DFT results

With DFT-HSE06, we obtain for the (11-20) surface of RbGdO2 (space group R-3m) (5.3 Å film) a calculated VBM–CBM gap of 2.4 eV.